Calculated properties

Within DFT (r2SCAN), SnAg3Sr (Cm, #8) is found to have a reflectance at a wavelength of 450 nm of 62 %, a reflectance at a wavelength of 550 nm of 66 %, a reflectance at a wavelength of 633 nm of 63 % and a reflectance at a wavelength of 650 nm of 62 %. Within r²SCAN shifted to the HSE06 gap, ZrCu2Bi2O4S2 (I4/mmm, #139) is found to have a computed energy difference ΔE (absorption onset minus band gap) of 0.38 eV, a photon energy hν at the 10 per micron onset of direct absorption of 2.50 eV, a direct-transition absorption coefficient α(589 nm) of 2.3 per μm and an ideal solar cell efficiency for a 0.5 μm thick absorber with direct absorption only of 19.7 %. Within r²SCAN+rVV10, PmTlGeS4 (P21/m, #11) is found to have an average partial charge on thallium by Bader partitioning of 0.70 e, an average partial charge on promethium by Bader partitioning of 1.98 e, an average partial charge on germanium by Bader partitioning of 1.39 e and an average partial charge on sulfur by Bader partitioning of -1.02 e. Al4Pt3NiCa2 (P-4m2, #115) was studied in DFT (r2SCAN), where its average partial charge on calcium by Bader partitioning equals 1.44 e, its average partial charge on nickel by Bader partitioning equals -1.07 e, its average partial charge on platinum by Bader partitioning equals -3.01 e and its average partial charge on aluminum by Bader partitioning equals 1.80 e. Ti5CrFe4 (P4/mmm) was studied in DFT (r2SCAN), where its mean imaginary part of the interband dielectric function from 800 to 2500 nm equals 23. Within r²SCAN+U, manganostibite (Mn7SbO12As) is found to have a N_V (300 K) of 5.1e+20 cm⁻³, an energy separation to the next valence band of the same spin of 0.08 eV and an energy offset to the valence-band maximum of the other spin channel of 0.11 eV. Within DFT (r2SCAN), Au7Ca (Fm-3m, #225) is found to have a 3d-projected local density of states at the Fermi level per eV per calcium atom of 0.36 and a 5d-projected local density of states at the Fermi level per eV per gold atom of 0.11. Within r²SCAN+rVV10, CrPSe3S (C2/m, #12) is found to have an average partial charge on chromium by Bader partitioning of 1.30 e, an average partial charge on phosphorus by Bader partitioning of 0.71 e, an average partial charge on selenium by Bader partitioning of -0.44 e and an average partial charge on sulfur by Bader partitioning of -0.69 e. Within r²SCAN+rVV10, AcCa2NaS4 (P2/m, #10) is found to have an energy offset between the first and second valence bands of 0.01 eV. Within DFT (r2SCAN), KCuP2O6 (C2/c) is found to have a number of 2p electrons per oxygen atom in filled states of 4.9 and an oxygen 2p band centre (filled states only, valence band top at zero) of -4.93 eV. Within DFT (r2SCAN), Mn3CaN3 (P21/m, #11) is found to have a nearest-neighbour bond length d(Mn–N) of 1.94 Å and a nearest-neighbour bond length d(Ca–N) of 2.47 Å. Within r²SCAN+rVV10 shifted to the HSE06 gap, C6H20CuN10 (P-1, #2) is found to have a photon energy hν at the 1 per micron onset of direct absorption of 3.79 eV, a computed energy difference ΔE (absorption onset minus band gap) of 0.21 eV, a photon energy hν at the 10 per micron onset of direct absorption of 5.79 eV, a direct-transition absorption coefficient α(589 nm) of 0.00 per μm and an ideal solar cell efficiency for a 0.5 μm thick absorber with direct absorption only of 0.2 %. La2Co2In2C (C2/m) was studied in DFT (r2SCAN), where its atomic volume equals 20.9 Å^3/atom. CuTa2Si (Amm2, #38) was studied in DFT (r2SCAN), where its real part of the dielectric constant at a wavelength of 633 nm equals 2.1 and its Im(ε) at 633 nm equals 22. Within r²SCAN+rVV10, Ba5Bi3O (I4/mcm) is found to have an energy separation to the next valence band of the same spin of 0.00 eV. Within DFT (r2SCAN), Mn3AlC2 (P63/mmc) is found to have an atomic volume of 10.5 Å^3/atom. PbCuEr (P63mc, #186) was studied in DFT (r2SCAN), where its number of 6p electrons per lead atom in filled states equals 3.3 and its occupied Pb 6p band center relative to the Fermi level equals -2.84 eV. Within DFT (r2SCAN), Mo2VB2 (P4/mbm, #127) is found to have a compression modulus of 306 GPa. Within r²SCAN+U, Pt2Fe2O7 (Fd-3m, #227) is found to have a heat of formation of -1.11 eV atom⁻¹. In7Te (Fm-3m, #225) was studied in DFT (r2SCAN), where its reflectance at a wavelength of 450 nm equals 77 %, its reflectance at a wavelength of 550 nm equals 76 %, its reflectance at a wavelength of 633 nm equals 75 % and its reflectance at a wavelength of 650 nm equals 74 %. Zr6CuP2 (P-62m) was studied in DFT (r2SCAN), where its bare conduction-electron plasma energy E_p equals 3.16 eV, its lowest unscreened intraband plasma energy over electric-field directions equals 2.40 eV, its first (lowest) plasmon energy equals 17.84 eV, its percentage of solar radiation absorbed by an opaque slab equals 44 %, its VLT (10 nm film) equals 22 % and its spectral width of the hyperbolic regime equals 0.00 eV. Ce2AsI2 (P-3m1, #164) was studied in r²SCAN+rVV10, where its magnetic moment per atom equals 0.47 μB per atom. Within r²SCAN shifted to the HSE06 gap, SnTlKF6 (P-31c, #163) is found to have an index of refraction at 589 nm for light polarized perpendicular to the c-axis of 1.54 and a n_c(589 nm) of 1.53. Within r²SCAN+rVV10, MnCsSb (P4/nmm, #129) is found to have an electron DOS mass m_de of 0.53 m_0, an effective density of states in the conduction band at 300 K of 9.6e+18 cm⁻³, an energy separation to the next conduction band of the same spin of 0.01 eV, an effective mass of a hole (m*_h) of 0.83 m_0, an effective hole mass for density of states calculations of 2.5 m_0 and a N_V (300 K) of 9.6e+19 cm⁻³.